Calculated properties

V14MoIr (space group P4/mmm), neutral V vacancy (site 2 of 5), 32-atom cell by r2SCAN meta-GGA → average outward relaxation of the first-neighbor shell around the defect -0.085 Å, greatest distance moved by any host atom 0.085 Å
triclinic AgO6V2 (space group P-1, #2) by GGA-PBEsol → cell volume per atom 13.4 A^3/atom
tetragonal Ge2MoZr2 (space group P4/mbm, #127), hafnium on the zirconium site, 1 in 12 by optB88-vdW → near-Fermi-level density of states (DOS, window half-width ≈ 0.4 eV) 0.397 states/eV per atom
monoclinic Au3Ca2Pd2(001) (space group C2/m, #12), 12.8 Å film by r2SCAN meta-GGA → work function φ 4.43 eV
Mg8Pd2Sn3 (space group Cmmm) by optB86b-vdW → near-Fermi-level density of states (DOS, window half-width ≈ 0.4 eV) 0.332 states/eV per atom
CoNi2CuAl4 (space group R-3m), neutral Cu vacancy, 32-atom cell, from the pure elements by r2SCAN meta-GGA → formation energy E_f 0.16 eV
Co4NiCu (space group P3m1) by MACE-MPA-0 (machine-learned potential) → C44 64.93 GPa, Voigt-Reuss-Hill Poisson ratio ν_VRH 0.309, vL (polycrystal) 5.769 km/s, polycrystalline shear wave velocity 3.030 km/s, Debye temperature from elastic constants 452.6 K
hexagonal In3Sc10Te3 (space group P-62m, #189), neutral scandium-site vacancy (next to 3 In, 2 Sc and 3 Te), 32-atom cell by r2SCAN meta-GGA → near-Fermi-level density of states (DOS, window half-width ≈ 0.4 eV) 0.748 states/eV per atom
rhombohedral Mg4O7Zn3 (space group R3, #146), neutral oxygen-site vacancy (site 1 of 3), 28-atom cell, from the pure elements by GGA-PBEsol → formation energy E_f 5.49 eV
tetragonal AlFe2 (space group I4/mmm, #139) by r2SCAN+rVV10 → near-Fermi-level density of states (DOS, window half-width ≈ 0.2 eV) 0.419 states/eV per atom, Fermi velocity averaged over the Fermi surface 5.629 10⁵ m/s, spin polarization around the Fermi energy -22.88 %, maximum site-projected spin moment 2.633 Bohr magnetons
hexagonal Cu2In3Mg3Rh(10-10) (space group P-62m, #189), 6.6 Å film by GGA-PBEsol → near-Fermi-level density of states (DOS, window half-width ≈ 0.2 eV) 0.431 states/eV per atom
Sc3Al3SiN5 (space group Cm), middle pair by r2SCAN meta-GGA (remark: doubtful: it includes the strain energy of another functional's geometry) → binding energy Eb of the defect pair (negative for attraction) -3.743 eV
triclinic CoCu3Pt4 (space group P1, #1) by MACE-MPA-0 (machine-learned potential) → cell volume per atom 13.8 A^3/atom
tetragonal CaCuY2(110) (space group P4/mmm, #123), 12.4 Å film by r2SCAN meta-GGA → average nearest-neighbor distance 3.058 Å, vertical distance between the film's topmost and bottommost nuclei 10.53 Å, shortest interatomic distance 2.800 Å
NiCu8 (space group I4/mmm) by GGA-PBEsol → cell volume per atom 11.2 A^3/atom
In4P2AsSb (space group P-4m2), neutral P-on-Sb antisite, 32-atom cell, from the pure elements by r2SCAN meta-GGA → formation energy E_f -0.38 eV
PdPt2NiGe2 (space group P3m1) by GGA-PBEsol → minimum optical phonon frequency ω_min at the Γ point (imaginary modes negative) 85.28 cm^-1
trigonal CaCu2P2Sr (space group P-3m1, #164), neutral copper-site vacancy, 24-atom cell by r2SCAN meta-GGA → near-Fermi-level density of states (DOS, window half-width ≈ 0.4 eV) 0.165 states/eV per atom
Ba5Sr4Mg (space group P4/mmm), (110) surface, 6.1 Å film by GGA-PBEsol → E_surf 0.37 J m⁻²
tetragonal Ga5HfMg2(100) (space group I4/mmm, #139), 4.0 Å film by r2SCAN meta-GGA → average nearest-neighbor distance 2.758 Å, vertical distance between the film's topmost and bottommost nuclei 3.082 Å, shortest interatomic distance 2.694 Å
Cd2Zn2Se3Te (space group Pm), neutral Cd-on-Te antisite (next to 1 Cd and 3 Zn), 32-atom cell, from the pure elements by GGA-PBEsol → formation energy E_f 2.90 eV
orthorhombic Ag4Ca2Ga3Zn (space group C222, #21), germanium on the gallium site (4-fold site), 1 in 9 by r2SCAN meta-GGA → near-Fermi-level density of states (DOS, window half-width ≈ 0.4 eV) 0.435 states/eV per atom
F3HMgRb2, (100) surface slab, about 10 Å thick ({100} on the underlying tetragonal axes), with Cs for the outermost Rb by HSEsol → theoretical smallest valence-to-conduction band gap at the same k-point 4.219 eV
wurtzite CdTe(10-10) (space group P63mc, #186), 11.9 Å film by DFT-LDA → ionization potential (IP) 5.47 eV [experiment: CdTe (F-43m): ionisation energy 5.7 eV]
hexagonal Al6Ge2Rh(10-10) (space group P-62m, #189), 5.8 Å film by HSE06 hybrid DFT (remark: doubtful: it includes the strain energy of another functional's geometry) → E_surf 0.84 J m⁻²
rhombohedral AlLa2Rh3 (space group R-3m, #166), neutral interstitial hydrogen atom, 24-atom cell, from the pure elements by GGA-PBEsol → formation energy E_f -0.15 eV
In7NP3As3 (space group Imm2), Ga substituting for In (site 7 of 7), 1 in 14 by r2SCAN meta-GGA → lattice constant a 4.133 Å, cell length b 4.133 Å, cell length c 40.45 Å, average nearest-neighbor distance at the 4-coordinate dopant site 2.391 Å, ΔV/V (per-atom volumes) -1.661 %
Ba2LuTaO6 (space group Fm-3m), Y substituting for Ba, 1 in 8 by r2SCAN meta-GGA → theoretical width of the largest electronic gap close to EF 3.971 eV, theoretical energy gap between occupied and unoccupied states 0.000 eV
cubic AmO2 (space group Fm-3m, #225) by mBEEF → maximum site-projected spin moment 5.381 Bohr magnetons
monoclinic CdPb2S5Sn2 (space group C2/m, #12), neutral antisite tin on the lead sublattice, 30-atom cell, from the pure elements by r2SCAN meta-GGA (remark: doubtful: the cells may differ in a second way, such as a distortion that only some of them made, so their differences needn't come from the stated change) → formation energy E_f 0.49 eV
trigonal In2MgRh3 (space group P-3m1, #164), lead on the indium site, 1 in 12 by HISS → near-Fermi-level density of states (DOS, window half-width ≈ 0.4 eV) 0.195 states/eV per atom
monoclinic SSiTe (space group P21/c, #14) by LAK (remark: doubtful: it includes the strain energy of another functional's geometry) → heat of formation -0.40 eV/atom